compound & space group & case & method & remark & result \\
\hline
InGaS3 & P61 & Sn substituting for In, 1 in 6 & r2SCAN+rVV10 & - & net spin moment of the cell 1 μB; largest spin moment on one atom 0.203 μB \\
monoclinic Nb2PdS6 & No. 12 & nitrogen substituting for sulfur (site 1 of 3), site fraction 1/18 & mBEEF & - & density of states within about 0.4 eV of the Fermi level 0.210 states/eV per atom \\
triclinic Hf3N8Zr5 & No. 2 & neutral zirconium vacancy defect (site 2 of 3), pure-element reservoirs, 32-atom supercell & DFT (r2SCAN) & - & defect formation energy 2.46 eV \\
tetragonal Al9Hf2Sc & No. 123 & gallium substituting for aluminum (site 4 of 4), site fraction 1/36 & r2SCAN+SOC & - & density of states within about 0.4 eV of the Fermi level 0.346 states/eV per atom \\
RhGe4 & P3121 & (10-10) surface, 14.3 Å film & HISS & - & density of states within about 0.2 eV of the Fermi level 0.229 states/eV per atom \\
tetragonal MgSnZr2 & No. 139 & (1 0 0) surface, 6.5-Å-thick slab & DFT (PBEsol) & - & theoretical band gap 0.00 eV \\
Co3Al3Si & R-3m & neutral Si-on-Co antisite, 28-atom cell & PBEsol+DMFT & - & largest lasting moment of a d shell in the paramagnet 0.221 μB; largest instantaneous moment of a d shell 1.311 μB \\
Fe2CoB2 & P4/mbm & (101) surface, 3.8 Å film & PBEsol+SOC & - & surface energy 3.25 J/m² \\
rhombohedral CuPt2Zn & No. 166 & (11-20) surface, 8.3-Å-thick slab & optB88-vdW & - & density of states within about 0.2 eV of the Fermi level 0.541 states/eV per atom \\
hexagonal NbS2 & No. 187 & sheet, layer count 2 & vdW-DF-C09 & - & work function 6.12 eV \\
cubic Cs2F6RbSc & No. 225 & (1 1 0) surface, 13.2-Å-thick slab & hybrid DFT (HSE06) & - & surface energy 0.26 J/m² \\
Mg2CuInS4 & I-42m & - & DFT (PBEsol) & - & bulk modulus 66 GPa \\
tetragonal NbO4Ru & No. 113 & (1 0 0) surface, 9.6-Å-thick slab & hybrid DFT (HSE06) & doubtful & theoretical band gap 0.88 eV \\
NaCl-type NpSe & - & (1 1 0) surface, 6.0-Å-thick slab & hybrid DFT (HSE06) & - & density of states within about 0.2 eV of the Fermi level 0.533 states/eV per atom; spin polarisation near the Fermi level 53.85 %; largest spin moment on one atom 3.767 μB \\
hexagonal InNi2Y & No. 194 & (10-10) surface, 7.5-Å-thick slab & r2SCAN+rVV10 & - & surface energy 1.87 J/m² \\
orthorhombic IrPd5Zn2 & No. 65 & - & DFT (r2SCAN) & - & lattice constant a 7.809 Å; lattice constant b 7.727 Å; lattice constant c 3.837 Å; density 12.27 g/cm³; mean distance to the nearest neighbour 2.709 Å; mean distance from Ir to its 12 nearest neighbours 2.728 Å \\